PBEsol ΔSCF on r2SCAN+rVV10 geometries run on (001)-oriented anatase TiO2 after surface hydroxylation (4.7 × 10¹⁴ terminal OH groups/cm²), surface Ti atom (bonded to 5 O, and to Cl of the adsorbate; 1.6 Å below the adsorbate-free surface's top heavy atom) beside intact adsorbed MoO2Cl2, coverage 0.78 per nm² (remark: its lab check passed, but had no case like this; the real surface's full reconstruction is left out; less sure for a transition metal in a compound) finished: Ti 2p3/2 binding energy shift relative to the substrate peak = -0.06 eV